Relaxed structures from a DFT study of interstitial O near the interface of amorphous ZrO2 on amorphous Al2O3

They can include metastable forms and reference structures, such as a clean host or a free molecule. Learned potentials proposed many of the starting structures, and made any amorphous part.

A periodic cell (Al52O159Zr40), relaxed in r2SCAN:
251
Lattice="11 0 0 0 11 0 0 0 23.5601" pbc="T T T"
O 9.621 2.715 0.038
Al 3.248 7.13 0.095
O 0.65 4.476 0.169
Zr 10.996 6.551 0.194
Zr 4.581 2.252 0.427
Zr 1.055 9.485 0.371
O 6.999 7.234 0.477
O 2.229 0.17 0.551
O 3.693 5.402 0.569
Zr 8.003 1.633 0.791
O 10.043 8.263 1.056
Zr 7.978 8.865 1.079
Zr 4.453 9.975 1.055
O 1.615 7.559 1.286
O 9.276 3.172 1.393
O 4.333 7.761 1.433
O 8.568 10.854 1.435
O 7.365 5.042 1.617
O 0.842 2.011 1.679
O 6.268 9.782 1.781
Zr 5.325 5.791 1.895
O 4.251 1.056 1.979
O 4.972 3.647 2.025
O 10.253 5.883 2.154
Zr 0.113 3.881 2.351
O 0.694 9.845 2.373
O 6.848 1.498 2.565
O 3.27 9.856 2.707
Zr 2.055 0.612 2.752
O 1.767 4.378 3.149
Zr 10.612 8.081 3.063
O 8.475 8.91 3.133
Zr 2.951 7.92 3.276
Zr 8.29 5.339 3.406
O 3.96 6.157 3.422
O 6.64 6.718 3.408
Zr 7.433 10.755 3.524
Zr 5.175 2.338 3.59
O 9.628 3.755 3.824
O 1.21 7.118 3.968
O 3.292 1.587 4.125
O 9.087 0.794 4.177
O 6.992 3.904 4.2
O 9.389 6.962 4.419
O 0.973 0.781 4.471
O 6.025 9.551 4.47
O 4.471 3.878 4.74
Zr 2.785 5.008 4.737
Zr 7.457 7.93 4.889
O 10.864 9.001 4.977
Zr 8.4 2.537 5.063
O 6.508 1.445 5.162
O 3.425 8.382 5.179
Zr 10.404 10.869 5.523
O 8.413 9.76 5.608
O 1.843 3.411 5.692
O 7.535 5.97 5.719
Zr 2.352 1.412 5.989
Zr 5.875 4.729 6.012
Zr 10.937 7.168 6.048
O 1.623 5.939 6.199
Zr 4.778 9.45 6.162
O 4.167 0.421 6.294
O 10.058 1.984 6.314
O 10.214 5.225 6.36
O 4.168 5.886 6.463
O 7.706 3.481 6.741
O 6.515 8.311 6.678
O 1.312 10.863 6.773
O 4.868 3.257 7.218
Zr 0.74 4.137 7.247
Zr 5.777 1.426 7.442
O 1.103 8.099 7.468
Zr 8.504 5.289 7.572
Zr 7.833 9.698 7.581
O 9.935 10.463 7.572
O 7.803 0.821 7.668
Zr 2.884 6.916 7.716
O 9.334 7.388 7.657
O 1.558 2.322 7.942
O 5.842 10.366 7.935
O 6.432 5.315 7.999
O 3.768 8.753 7.984
Zr 9.564 1.625 8.287
O 10 3.754 8.453
Zr 0.756 9.89 8.46
O 1.541 5.467 8.573
O 3.998 1.024 8.884
Zr 5.1 4.228 9.046
O 6.195 2.432 9.239
O 4.104 6.077 9.432
O -0.001 0.733 9.543
O 8.418 9.335 9.514
Zr 4.326 10.073 9.549
O 8.609 5.621 9.594
Zr 2.264 1.793 9.797
O 3.216 3.665 9.797
O 2.207 10.448 9.83
Zr 9.483 7.487 9.915
O 0.082 8.731 10.056
O 8.944 2.19 10.154
O 5.807 8.518 10.162
O 2.309 7.432 10.293
Zr 2.119 5.356 10.523
O 0.823 3.718 10.647
Zr 9.617 4.078 10.637
O 5.844 10.976 10.691
Zr 5.649 1.912 11.134
O 5.602 4.067 11.086
O 10.68 6.087 11.094
Zr 4.5 7.295 11.085
Zr 7.296 9.639 11.2
Zr 10.186 0.866 11.487
O 3.727 1.61 11.464
O 3.7 9.146 11.464
O 8.477 7.874 11.608
Zr 1.58 8.975 11.581
O 1.301 1.447 11.767
O 8.212 0.368 11.952
O 8.255 4.476 12.153
O 3.274 5.929 12.204
O 6.194 6.588 12.209
O 10.191 2.749 12.298
Al 6.533 4.856 12.29
O 10.947 10.113 12.304
Al 0.899 3.183 12.374
Al 2.752 1.229 12.919
Al 10.796 6.301 12.871
O 6.473 2.124 12.969
O 1.157 7.475 13.026
Al 7.576 7.368 13.126
O 0.722 4.808 13.197
O 6.978 9.117 13.175
O 2.119 10.47 13.389
Al 8.109 1.351 13.54
O 2.24 2.909 13.546
O 9.131 6.331 13.686
O 4.247 0.645 13.842
Al 2.764 6.594 13.805
O 9.816 0.747 13.865
O 6.634 4.646 14.048
Al 8.419 4.566 14.136
O 3.569 8.19 14.128
Al 0.324 10.677 14.061
Al 5.62 1.532 14.432
Al 3.581 10.009 14.419
O 8.647 2.833 14.472
O 7.032 0.47 14.738
O 4.393 5.875 14.655
Al 1.544 4.084 14.841
Al 6.861 9.699 14.848
O 6.785 7.327 14.906
O 0.861 1.197 15.067
Al 10.228 2.126 15.089
O 1.964 5.827 15.25
Al 4.92 7.541 15.18
Al 5.412 4.631 15.301
O 5.185 9.49 15.435
O 10.822 9.637 15.395
O 10.839 3.838 15.469
O 5.215 2.844 15.552
O 8.235 9.175 15.827
O 3.028 10.75 15.944
O 8.43 5.218 15.955
Al 8.205 7.308 16.087
Al 2.189 1.312 16.218
O 2.391 3.173 16.166
O 9.982 7.078 16.38
O 9.642 1.216 16.5
Al 9.329 10.414 16.536
Al 10.241 5.187 16.593
Al 0.061 8.448 16.682
O 4.309 7.36 16.844
Al 2.268 6.244 16.989
O 5.853 4.9 17.053
Al 4.342 10.28 17.144
O 5.262 0.738 17.346
Al 5.49 2.409 17.311
O 1.626 7.908 17.339
O 7.236 2.839 17.516
Al 7.639 4.648 17.484
O 0.713 5.497 17.526
Al 8.496 1.643 17.736
O 7.349 7.159 17.67
O 10.347 9.684 17.812
O 8.016 10.961 17.801
O 2.467 1.518 17.926
Al 2.531 3.365 17.954
Al 5.604 7.618 17.994
O 9.562 4.357 18.08
O 3.184 5.163 18.072
O 5.545 9.345 18.174
O 2.991 10.042 18.387
O 4.398 3.15 18.568
Al 4.897 4.97 18.628
Al 2.13 8.639 18.878
Al 6.899 10.2 18.891
O 1.141 3.528 19.114
Al 0.128 5.039 19.19
O 7.586 5.095 19.228
O 9.099 2.041 19.315
Al 2.686 0.471 19.431
O 5.294 6.581 19.358
Al 7.985 6.933 19.449
Al 10.679 10.354 19.419
O 9.717 6.851 19.64
O 0.854 0.596 19.726
O 7.637 8.813 19.716
Al 8.772 3.816 19.751
O 0.671 8.964 19.842
O 6.634 0.411 20.218
O 1.104 6.217 20.168
O 3.03 7.9 20.173
Al 1.007 2.267 20.337
O 2.751 1.978 20.433
O 5.313 4.421 20.438
Al 3.955 3.204 20.578
Al 10.985 7.532 20.598
O 9.419 10.767 20.554
Al 8.198 1.245 20.691
O 10.207 4.289 20.684
O 3.721 10.611 20.767
O 7.806 3.014 21.048
Al 2.666 6.293 21.014
Al 5.674 6.061 21.18
O 7.24 6.907 21.175
Al 5.251 0.268 21.447
O 2.953 4.511 21.354
Al 7.207 8.642 21.422
Al 3.93 8.864 21.398
O 5.035 2.206 21.593
O 5.634 9.346 21.715
Al 6.35 3.436 21.851
O 0.465 2.442 22.017
O 4.284 6.937 21.953
O 0.018 8.041 22.307
Al 9.437 10.571 22.304
O 8.235 0.845 22.442
Al 10.372 3.91 22.431
O 6.321 5.044 22.593
O 8.378 9.195 22.607
O 1.903 6.327 22.674
O 9.36 5.43 22.994
Al 2.441 4.539 23.127
O 3.064 8.918 23.051
O 10.957 10.968 23.067
O 5.075 0.347 23.237
O 2.709 2.776 23.434
Al 1.184 1.572 23.489
O 6.522 2.709 23.521
Al 7.676 5.688 23.519

A periodic cell (Al52O159Zr40), relaxed in r2SCAN:
251
Lattice="11 0 0 0 11 0 0 0 23.5601" pbc="T T T"
Al 3.322 7.126 0.011
O 0.746 4.502 0.121
Zr 0.071 6.551 0.172
Zr 1.189 9.447 0.246
Zr 4.655 2.298 0.413
O 2.361 0.148 0.5
O 9.653 3.084 0.484
O 3.749 5.401 0.495
O 7.164 7.235 0.532
Zr 8.143 1.827 0.807
Zr 4.524 9.967 0.933
O 10.2 8.288 1.113
Zr 8.111 8.888 1.107
O 1.757 7.622 1.159
O 4.44 7.769 1.315
O 8.552 10.948 1.425
O 7.514 4.925 1.539
O 0.913 1.914 1.642
O 6.312 9.778 1.732
Zr 5.394 5.781 1.833
O 4.362 1.134 1.993
O 5.062 3.706 1.964
O 10.294 5.809 2.076
Zr 0.04 3.768 2.165
O 0.976 9.855 2.518
O 7.025 1.679 2.612
O 3.363 9.895 2.574
Zr 2.269 0.713 2.745
O 10.623 10.088 3.016
O 1.653 4.217 3.092
Zr 3.081 7.923 3.153
Zr 10.696 7.916 3.152
O 8.405 8.89 3.172
O 4.013 6.138 3.317
Zr 8.299 5.259 3.36
O 6.686 6.609 3.355
Zr 7.399 10.802 3.367
Zr 5.23 2.476 3.625
O 9.508 3.499 3.557
O 1.455 6.906 3.668
O 3.393 1.649 4.171
O 6.986 3.928 4.267
O 9.419 6.829 4.345
O 1.089 0.808 4.457
O 8.91 0.512 4.577
Zr 2.598 5.125 4.606
O 6.211 9.673 4.572
O 4.408 4.009 4.657
Zr 7.433 7.903 4.891
O 3.55 8.462 5.024
O 0.245 8.717 5.024
Zr 8.364 2.476 5.137
O 6.399 1.544 5.189
Zr 10.658 10.612 5.337
O 1.866 3.47 5.671
O 7.435 6.024 5.825
O 8.89 8.945 5.914
Zr 2.379 1.462 6.03
Zr 5.748 4.793 6.011
O 1.381 6.003 6.129
Zr 4.762 9.458 6.217
O 4.164 0.428 6.316
O 10.11 2.27 6.314
Zr 10.553 7.211 6.29
O 9.992 5.203 6.37
O 4.003 5.936 6.418
O 6.48 8.376 6.695
O 1.36 10.819 6.732
O 7.579 3.438 6.781
Zr 0.593 4.118 7.113
O 4.77 3.258 7.189
Zr 5.783 1.454 7.381
O 7.846 0.825 7.48
O 9.976 10.536 7.481
O 0.941 8.081 7.573
Zr 7.882 9.702 7.584
Zr 8.348 5.196 7.695
Zr 2.709 6.893 7.691
O 1.485 2.325 7.91
O 9.253 7.22 7.917
O 3.687 8.755 7.949
O 6.288 5.318 8.027
O 5.851 10.421 7.979
Zr 9.597 1.635 8.212
O 9.922 3.78 8.502
O 1.453 5.392 8.521
Zr 0.726 9.908 8.477
O 3.908 1.017 8.877
Zr 4.987 4.181 9.048
O 6.139 2.409 9.226
O 4 6.048 9.409
O 0.007 0.743 9.527
O 8.368 9.357 9.5
Zr 4.285 10.069 9.535
O 8.459 5.546 9.726
Zr 2.203 1.782 9.782
O 3.127 3.654 9.81
O 2.171 10.424 9.857
Zr 9.438 7.428 10.006
O 8.918 2.118 10.105
O 5.766 8.505 10.149
O 10.99 8.773 10.084
O 2.199 7.415 10.239
Zr 2.029 5.356 10.483
O 0.745 3.719 10.668
Zr 9.553 4.014 10.651
O 5.763 10.961 10.736
Zr 4.462 7.25 11.043
Zr 5.611 1.907 11.137
O 5.552 4.063 11.084
O 10.637 6.081 11.118
Zr 7.231 9.64 11.204
O 3.649 9.081 11.443
Zr 10.157 0.823 11.465
O 3.687 1.631 11.456
O 8.405 7.893 11.644
Zr 1.533 8.951 11.569
O 1.26 1.438 11.769
O 8.182 0.349 11.964
O 8.221 4.441 12.204
O 3.208 5.947 12.189
O 6.144 6.571 12.213
O 10.129 2.692 12.292
Al 6.5 4.837 12.295
O 10.926 10.103 12.329
Al 0.84 3.165 12.381
Al 2.724 1.234 12.911
Al 10.754 6.289 12.903
O 6.465 2.141 12.962
O 1.116 7.464 13.038
Al 7.503 7.37 13.147
O 0.635 4.777 13.226
O 6.895 9.121 13.185
O 2.106 10.482 13.401
Al 8.105 1.36 13.54
O 2.2 2.911 13.542
O 9.081 6.341 13.704
O 4.242 0.658 13.819
Al 2.74 6.613 13.802
O 9.794 0.736 13.893
O 6.597 4.645 14.066
Al 8.383 4.562 14.149
Al 0.312 10.685 14.07
O 3.543 8.207 14.159
Al 5.609 1.551 14.418
Al 3.57 10.03 14.426
O 8.633 2.834 14.497
O 7.013 0.489 14.742
O 4.366 5.882 14.67
Al 1.515 4.088 14.837
O 6.759 7.325 14.922
Al 6.842 9.721 14.853
O 0.85 1.205 15.08
Al 10.213 2.125 15.107
O 1.938 5.833 15.24
Al 4.899 7.55 15.191
Al 5.383 4.634 15.32
O 10.817 9.645 15.407
O 10.83 3.827 15.507
O 5.176 9.51 15.465
O 5.207 2.834 15.581
O 8.226 9.184 15.817
O 3.059 10.806 15.949
O 8.425 5.218 15.975
Al 8.204 7.31 16.077
Al 2.186 1.342 16.219
O 2.392 3.199 16.162
O 9.98 7.08 16.384
O 9.649 1.22 16.522
Al 9.326 10.42 16.538
Al 10.243 5.189 16.608
Al 0.054 8.454 16.684
O 4.316 7.368 16.861
Al 2.264 6.251 16.977
O 5.854 4.904 17.067
Al 4.356 10.304 17.159
Al 5.502 2.414 17.34
O 1.628 7.919 17.319
O 5.287 0.744 17.459
O 7.245 2.855 17.55
Al 7.64 4.665 17.509
O 0.721 5.502 17.533
O 7.366 7.176 17.674
Al 8.507 1.656 17.755
O 10.339 9.686 17.821
O 8.018 10.976 17.805
O 2.48 1.55 17.927
Al 2.528 3.391 17.951
Al 5.621 7.633 17.994
O 9.585 4.375 18.111
O 3.191 5.182 18.068
O 5.545 9.354 18.207
O 2.98 10.071 18.371
O 4.397 3.17 18.591
Al 4.9 4.991 18.631
Al 2.142 8.655 18.847
Al 6.898 10.235 18.9
O 1.165 3.54 19.13
Al 0.154 5.043 19.208
O 9.137 2.056 19.323
O 7.621 5.128 19.251
Al 2.693 0.502 19.423
O 5.327 6.591 19.357
Al 10.695 10.373 19.416
Al 8.015 6.97 19.453
O 0.862 0.624 19.729
O 9.741 6.876 19.672
O 7.664 8.85 19.715
Al 8.819 3.842 19.768
O 0.703 8.99 19.833
O 1.131 6.246 20.142
O 3.074 7.91 20.114
O 6.709 0.43 20.271
Al 0.999 2.295 20.373
O 5.354 4.437 20.44
O 2.751 1.983 20.468
Al 3.978 3.205 20.55
Al 0.027 7.56 20.599
O 9.459 10.784 20.581
Al 8.269 1.282 20.717
O 10.263 4.244 20.728
O 3.79 10.632 20.716
Al 2.707 6.303 20.958
O 7.844 3.049 21.051
Al 5.732 6.083 21.16
O 7.281 6.957 21.187
O 2.982 4.521 21.299
Al 3.999 8.875 21.315
Al 5.288 0.31 21.433
Al 7.265 8.694 21.429
O 5.072 2.235 21.574
O 5.677 9.369 21.736
Al 6.378 3.478 21.82
O 4.333 6.952 21.899
O 0.449 2.399 22.077
O 0.117 8.111 22.306
Al 9.516 10.628 22.332
O 8.45 1.006 22.491
Al 10.367 3.857 22.533
O 6.381 5.082 22.591
O 1.955 6.343 22.61
O 8.43 9.27 22.621
O 9.448 5.524 22.917
O 3.121 8.934 22.943
Al 2.494 4.545 23.073
O 0.046 10.958 23.1
O 5.149 0.4 23.214
O 2.772 2.778 23.406
Al 1.288 1.529 23.464
O 6.599 2.722 23.48
Al 7.777 5.702 23.487

A periodic cell (Al52O159Zr40), relaxed in r2SCAN:
251
Lattice="11 0 0 0 11 0 0 0 23.5601" pbc="T T T"
O 0.721 4.525 0.119
Al 3.298 7.138 0.059
Zr 0.04 6.564 0.156
Zr 4.638 2.269 0.407
Zr 1.137 9.457 0.379
O 9.572 3.23 0.477
O 3.741 5.411 0.524
O 7.067 7.168 0.541
O 2.324 0.144 0.59
Zr 8.16 1.853 0.837
Zr 4.496 9.994 1.022
O 10.111 8.319 1.067
Zr 8.016 8.782 1.087
O 1.702 7.529 1.236
O 4.398 7.79 1.391
O 8.554 10.905 1.525
O 9.756 0.747 1.63
O 0.933 1.992 1.632
O 7.445 4.927 1.611
O 6.382 9.857 1.702
Zr 5.34 5.783 1.879
O 4.371 1.089 1.984
O 4.998 3.682 1.996
Zr 10.98 3.782 2.136
O 10.209 5.878 2.108
O 0.875 9.718 2.435
O 6.979 1.618 2.615
O 3.408 9.897 2.715
Zr 2.094 0.593 2.765
O 1.584 4.335 3.059
Zr 10.646 8.011 3.08
O 8.468 8.907 3.134
Zr 2.949 7.961 3.215
Zr 8.277 5.311 3.423
O 3.915 6.167 3.35
O 6.644 6.68 3.37
Zr 7.358 10.766 3.513
Zr 5.181 2.4 3.583
O 9.483 3.58 3.582
O 1.26 7.019 3.886
O 3.298 1.593 4.114
O 6.922 3.899 4.238
O 9.015 0.673 4.289
O 9.382 6.927 4.414
O 0.972 0.731 4.464
O 6.019 9.524 4.462
Zr 2.615 5.033 4.583
O 4.376 3.938 4.675
Zr 7.439 7.916 4.897
Zr 8.347 2.477 5.034
O 10.906 8.935 4.976
O 6.459 1.401 5.142
O 3.387 8.409 5.137
Zr 10.415 10.806 5.54
O 1.799 3.41 5.633
O 7.499 5.952 5.714
O 8.469 9.594 5.678
Zr 2.329 1.417 5.971
Zr 5.778 4.758 5.989
Zr 10.85 7.14 6.109
O 1.559 5.928 6.177
Zr 4.731 9.431 6.16
O 4.135 0.407 6.29
O 10.051 1.968 6.29
O 10.157 5.156 6.303
O 4.132 5.932 6.454
O 7.698 3.422 6.732
O 6.466 8.294 6.676
O 1.3 10.861 6.786
O 4.838 3.251 7.182
Zr 0.719 4.115 7.207
Zr 5.746 1.411 7.423
O 1.07 8.089 7.478
O 7.778 0.791 7.623
Zr 8.464 5.215 7.557
Zr 7.793 9.677 7.593
O 9.924 10.45 7.591
Zr 2.842 6.901 7.703
O 9.352 7.308 7.667
O 1.582 2.33 7.91
O 5.809 10.358 7.934
O 6.4 5.29 7.98
O 3.731 8.748 7.978
Zr 9.537 1.612 8.255
O 9.993 3.73 8.441
Zr 0.75 9.879 8.471
O 1.519 5.44 8.557
O 3.979 1.009 8.881
Zr 5.076 4.209 9.035
O 6.169 2.416 9.217
O 4.084 6.06 9.428
O 0.009 0.755 9.524
O 8.397 9.287 9.505
Zr 4.311 10.058 9.548
O 8.583 5.581 9.586
Zr 2.248 1.782 9.785
O 3.201 3.652 9.795
O 2.195 10.435 9.845
Zr 9.472 7.445 9.922
O 8.919 2.166 10.134
O 0.055 8.726 10.064
O 5.795 8.504 10.158
O 2.283 7.417 10.283
Zr 2.102 5.346 10.509
O 0.808 3.71 10.646
Zr 9.6 4.048 10.628
O 5.84 10.962 10.69
Zr 5.641 1.9 11.122
O 5.602 4.058 11.072
O 10.665 6.072 11.095
Zr 4.493 7.272 11.078
Zr 7.289 9.621 11.201
Zr 10.19 0.846 11.47
O 3.719 1.604 11.453
O 3.688 9.118 11.463
O 8.465 7.852 11.61
Zr 1.57 8.958 11.583
O 1.296 1.438 11.765
O 8.22 0.343 11.95
O 8.253 4.466 12.156
O 3.26 5.925 12.206
O 6.184 6.573 12.212
O 10.176 2.724 12.28
Al 6.531 4.84 12.287
O 10.951 10.109 12.311
Al 0.886 3.17 12.372
Al 2.751 1.225 12.915
Al 10.787 6.287 12.874
O 6.483 2.125 12.952
O 1.149 7.463 13.028
Al 7.565 7.355 13.133
O 0.699 4.789 13.202
O 6.973 9.107 13.178
O 2.123 10.473 13.404
Al 8.121 1.349 13.53
O 2.232 2.903 13.543
O 9.123 6.322 13.693
O 4.261 0.647 13.825
Al 2.768 6.598 13.811
O 9.821 0.745 13.873
O 6.629 4.637 14.051
Al 8.416 4.563 14.145
O 3.569 8.196 14.146
Al 0.329 10.681 14.068
Al 5.63 1.54 14.417
Al 3.592 10.019 14.431
O 8.652 2.831 14.471
O 7.037 0.475 14.73
O 4.395 5.876 14.671
Al 1.538 4.083 14.838
Al 6.866 9.705 14.847
O 6.788 7.322 14.914
O 0.863 1.2 15.079
Al 10.229 2.125 15.098
O 1.959 5.827 15.246
Al 4.924 7.545 15.192
Al 5.414 4.628 15.314
O 5.196 9.501 15.447
O 10.824 9.642 15.402
O 10.839 3.836 15.481
O 5.228 2.831 15.568
O 8.236 9.182 15.834
O 8.43 5.212 15.97
O 3.066 10.79 15.952
Al 8.208 7.313 16.093
Al 2.193 1.33 16.227
O 2.394 3.187 16.168
O 9.983 7.08 16.386
O 9.65 1.228 16.515
Al 9.329 10.425 16.546
Al 10.241 5.184 16.603
Al 0.058 8.454 16.688
O 4.329 7.373 16.857
Al 2.258 6.245 16.987
O 5.858 4.891 17.068
Al 4.353 10.303 17.175
Al 5.503 2.418 17.337
O 1.63 7.915 17.332
O 5.285 0.747 17.438
Al 7.647 4.656 17.511
O 0.714 5.495 17.531
O 7.248 2.848 17.552
O 7.36 7.164 17.679
Al 8.52 1.661 17.765
O 10.346 9.691 17.819
O 8.025 10.983 17.808
O 2.469 1.541 17.936
Al 2.52 3.383 17.961
Al 5.618 7.634 18.006
O 9.571 4.358 18.099
O 3.187 5.176 18.069
O 5.552 9.358 18.209
O 2.976 10.069 18.385
O 4.391 3.163 18.59
Al 4.896 4.983 18.635
Al 2.137 8.653 18.868
Al 6.91 10.236 18.904
O 1.146 3.541 19.132
Al 0.138 5.053 19.21
O 9.135 2.048 19.343
O 7.612 5.114 19.255
Al 2.669 0.499 19.442
O 5.307 6.586 19.36
Al 10.683 10.367 19.425
Al 8.015 6.956 19.455
O 9.748 6.841 19.64
O 0.839 0.627 19.735
O 7.685 8.848 19.701
Al 8.804 3.831 19.777
O 0.685 8.98 19.837
O 1.134 6.24 20.144
O 3.06 7.92 20.15
O 6.706 0.42 20.284
Al 0.972 2.299 20.383
O 5.339 4.432 20.444
O 2.725 1.992 20.474
Al 3.961 3.205 20.563
Al 0.012 7.542 20.594
O 9.432 10.766 20.579
Al 8.267 1.27 20.749
O 10.244 4.259 20.726
O 3.747 10.63 20.743
Al 2.701 6.312 20.981
O 7.84 3.033 21.072
Al 5.72 6.085 21.172
O 7.263 6.967 21.169
O 2.977 4.529 21.317
Al 5.264 0.293 21.433
Al 7.25 8.702 21.407
Al 3.965 8.879 21.372
O 5.061 2.215 21.562
O 5.662 9.369 21.705
Al 6.361 3.464 21.823
O 4.327 6.96 21.93
O 0.415 2.415 22.09
O 0.042 8.06 22.297
Al 9.538 10.592 22.323
O 8.477 0.983 22.536
Al 10.338 3.886 22.525
O 6.381 5.071 22.578
O 1.952 6.359 22.628
O 8.382 9.277 22.644
O 9.406 5.557 22.916
O 3.107 8.937 23.028
O 0.129 10.905 22.962
Al 2.481 4.553 23.087
O 5.079 0.366 23.21
O 2.762 2.777 23.387
Al 1.28 1.53 23.461
O 6.561 2.733 23.486
Al 7.748 5.631 23.538
